Calculated properties

Crystal  Symmetry  Functional  Result
VCo2Al3  P4/mmm  r²SCAN  states at the Fermi level per eV per atom of its element (V 3d) 0.64; states at the Fermi level per eV per atom of its element (Co 3d) 0.37; states at the Fermi level per eV per atom of its element (Al 3p) 0.11
RhSr3Sb3  C2/m, No. 12  r2SCAN+rVV10  states at the Fermi level per eV per atom of its element (Sr 4d) 0.25; states at the Fermi level per eV per atom of its element (Rh 4d) 0.81; states at the Fermi level per eV per atom of its element (Sb 5s) 0.019; states at the Fermi level per eV per atom of its element (Sb 5p) 0.42